| formula | space group | case | functional | remark | result |
|---|---|---|---|---|---|
| C15 HfCo2 | Fd-3m | Pt atom occupying a Co lattice site, on 1 of 16 sublattice sites | MACE-MPA-0 (machine-learned potential) | - | substitution energy -0.9 eV |
| CsPb2F5 | I4/mmm | - | DFT-PBEsol | without LO-TO splitting | highest-frequency Γ mode without LO–TO splitting 314 cm⁻¹ |
| BaTiS4 | C2/c | Nb atom occupying a Ti lattice site, on 1 of 8 sublattice sites | DFT (LDA) | doubtful | calculated largest energy gap near the Fermi level 1.030 eV |
| ScPdAu4(010) slab | C2/m | 4.3 Å slab | DFT-PBEsol | - | calculated Eg 0.0 eV |